First-principles data

trigonal As4 In6 P1 Sb1 [No. 156], 2 + 2 superlattice by PBEsol => theoretical density 5.486 g/cc, mean NN distance 2.630 Å, cell parameter a 4.333 Å, cell length c 42.49 Å, mean interatomic distance between antimony and its 4 nearest neighbouring atoms 2.760 Å, mean interatomic distance between phosphorus and its 4 nearest neighbouring atoms 2.599 Å
trigonal Mn1 Pb2 Se2 Te1 [No. 156] by PET-OMat-S (machine-learned potential) => enthalpy of formation -0.41 eV/atom
Pt1 S1 Se1, nanosheet, two layers, parallel, S over Pt by PBE+D3(BJ) => cell parameter a 3.620 Å, mean NN distance 2.444 Å, z_max − z_min of the atomic positions 8.048 Å, center-to-center interlayer distance 5.469 Å
Ge1 Sb2 Te4, nanosheet, two layers, parallel, Te over Te by rev-vdW-DF2 => cell parameter a 4.237 Å, mean NN distance 2.982 Å, z_max − z_min of the atomic positions 26.17 Å, center-to-center interlayer distance 15.03 Å